Computed values

HfAs2 (space group Pnma), r2SCAN structure, axes b < a < c by hybrid DFT (HSE06) -> (ρ₀λ)_a, constant mean free path 82.8 ×10⁻¹⁶ Ω m², (ρ₀λ)_b, constant mean free path 117 ×10⁻¹⁶ Ω m², ρ₀λ product along c (constant mean free path approximation) 185 ×10⁻¹⁶ Ω m², resistivity scaling figure of merit ρλ (constant-λ approximation, from orientation-averaged σ) 115 ×10⁻¹⁶ Ω m²
reaction HF + SiF3(NHSiH3) → SiF4 + SiH3(NH2) in aqueous solution, undissociated molecules at 1 mol/L in pure water, no explicit solvent by LC-ωPBE-D3(BJ)/SMD//B3LYP-D4 (remark: checked against only a few measurements; the continuum hydrates HF too weakly) -> G(products) − G(reactants) at 25 °C -36.0 kJ/mol
a-Al2O3/a-In3GaZn2O8 interface with a nearby oxygen vacancy, 3.9 Å into the amorphous In3GaZn2O8 from interface 1, at a site bonded to 1 Ga + 2 In + 1 Zn, Fermi level at the VBM of amorphous In3GaZn2O8, against O2 molecules by HISS (remark: one site in one model; a charge may be bound only by the small cell; not checked against measurements) -> ΔHf (q = +1) 0.90 eV
rock-salt magnesia, H–vacancy defect pair (H(i)–V(O)), charge +1, Oh symmetry, atom: the defect's H, with 6 Mg as neighbours by DFT (r2SCAN) (remark: the H fills the vacancy) -> largest eigenvalue of the on-site force-constant matrix (all other atoms held fixed) 3.64 eV/Å², on-site IFC (intermediate axis, other atoms fixed) 3.62 eV/Å², minimum principal value of the onsite force-constant tensor Φii (all other atoms clamped) 3.57 eV/Å², harmonic ZPE(H) − ZPE(D) 53 meV